Computed values

| formula | space group | theory | result |
|---|---|---|---|
| Ba2PrRuO6 | C2/m | r2SCAN meta-GGA | mean Bader charge (Ba) 1.58 e; mean Bader charge (Pr) 2.15 e; mean Bader charge (Ru) 2.16 e; mean Bader charge (O) -1.24 e |
| RbCs$_{2}$Br$_{3}$ | P$\bar{3}$m1 | r²SCAN+rVV10 | mean Bader charge (Cs) 0.83 e; mean Bader charge (Rb) 0.84 e; mean Bader charge (Br) -0.84 e |
| Ag4In2Ga5 | Immm | r2SCAN meta-GGA | mean Bader charge (Ag) -0.28 e; mean Bader charge (In) 0.36 e; mean Bader charge (Ga) 0.08 e |
| Pd8Ga2Ge | Immm | r2SCAN meta-GGA | mean Bader charge (Pd) -0.23 e; mean Bader charge (Ga) 0.66 e; mean Bader charge (Ge) 0.51 e |